Calculated properties

TaZnPd6 in P-6m2; PET-OMat-S (machine-learned potential); E_f: -0.43 eV per atom
Fe2ZnSi in P4/mmm; PBEsol+DMFT; calculated energy gap: 0.00 eV
LiH3O2 in C2/m, -0.75% biaxial strain in the (001) plane; PET-OMat-S+D3(BJ) (machine-learned potential); total energy per atom referenced to zero strain: 0.137 meV/atom; average in-plane normal stress (+ tensile, − compressive): -0.404 GPa
ZnHgSSe in P3m1; PET-OMat-S (machine-learned potential) (remark: without LO-TO splitting); highest phonon wavenumber at q = 0 (without LO–TO splitting): 278 cm-1
Hf6Sb2As in P-62m; PET-OMat-S (machine-learned potential); E_f: -0.54 eV per atom
HfZrVSe6 in P3m1; LAK; average DOS within approximately ±0.2 eV of the Fermi level: 0.290 states/eV per atom; spin polarisation in the vicinity of the Fermi level: -3.88 %; maximum atom-resolved spin moment: 1.970 μB
RuCu3Al3 in R3m; HSE06; E_f: -0.19 eV per atom
MgHF in Pmn21; LAK; average electron effective mass: 0.71 m_e
BaPb2Te3 in P-3m1; PBEsol; average electron effective mass: 0.21 m_e
ZnInPTe in R3m; PET-OMAD-S (machine-learned potential) (remark: without LO-TO splitting); highest phonon wavenumber at q = 0 (without LO–TO splitting): 316 cm-1
triclinic bismuth orthoniobate, -1% biaxial strain in the (010) plane; PBEsol (remark: doubtful); hole conductivity effective mass (directional harmonic mean): 1.270 m_e
Rh3Co4Ti in Pmm2; PBEsol; average DOS within approximately ±0.2 eV of the Fermi level: 1.084 states/eV per atom; spin polarisation in the vicinity of the Fermi level: -2.23 %; maximum atom-resolved spin moment: 1.677 μB
MnPd4 in P-1, +1% uniaxial strain along [010]; LDA; average DOS within approximately ±0.4 eV of the Fermi level: 1.125 states/eV per atom; maximum atom-resolved spin moment: 3.817 μB
CsRbBr2I4 in R-3m; r²SCAN; average electron effective mass: 0.89 m_e
NbMoAuAl5 in Pmm2; PET-MAD-S 1.6 (machine-learned potential); E_f: -0.40 eV per atom
barium bismuth tantalate (BaBi2Ta2O9) in I4/mmm; HSE06; calculated energy gap: 3.54 eV
Zr6FeIn5 in Immm; PBEsol; D_calc: 7.995 g cm⁻³; mean nearest-neighbour (NN) spacing: 2.955 angstrom; a-axis lattice constant: 4.346 angstrom; unit cell dimension b: 8.488 angstrom; unit-cell parameter c: 13.26 angstrom; mean In-site bond distance (CN = 14): 3.250 angstrom
L10 FeNi; PBEsol; average DOS within approximately ±0.2 eV of the Fermi level: 0.636 states/eV per atom; average electron speed at the Fermi level: 4.494 10⁵ m/s; spin polarisation in the vicinity of the Fermi level: -29.66 %; maximum atom-resolved spin moment: 2.522 μB; ΔE relative to the CsCl-type structure: -161.5 meV/atom; vs experiment: Fe0.5Ni0.5 (alloy, Fm-3m): ordered moment = 2.54 μB (single crystal, for Fe, 300 K, disordered, neutron scattering)
PbCuO2 in Cmmm; SevenNet-l3i5 (machine-learned potential); lowest q = 0 optical phonon frequency ν_opt (minus sign if imaginary): -91.81 cm-1
KRuO3 in Pm-3m; PBEsol; average DOS within approximately ±0.4 eV of the Fermi level: 0.743 states/eV per atom
TaPt7 in C2/m; r²SCAN; a-axis lattice constant: 8.911 angstrom; unit cell dimension b: 3.918 angstrom; unit-cell parameter c: 7.966 angstrom; D_calc: 20.71 g cm⁻³; mean nearest-neighbour (NN) spacing: 2.754 angstrom; cell angle beta (conventional cell): 116.9 degrees
CuBS2 in P21; PBEsol; E_f: -0.33 eV per atom
IrPd2 in I4/mmm; mBEEF; average volume per atom: 14.2 Å3/atom
Sr3Ca3As4Sb2 in P-62m; MS-B86bl; average volume per atom: 31.8 Å3/atom